1. LiMg2AlO4 (Cmmm): DD-r2SCANH computed band gap 9.47 eV
2. ScZr3 (Pm-3m), (110) surface: GGA-PBE surface energy 1.55 J/m²
3. Na2PdP2 (Cmcm): r2SCAN+rVV10 energy of formation -0.52 eV per atom
4. Sr3ScRhO6 (R-3c), ion: Cu, by: interstitial, directions: 1: LDA (on a learned potential's structures, which DFT didn't relax again where its forces were small, with any size correction from that potential's own relaxations) migration barrier for interstitial Cu 0.70 eV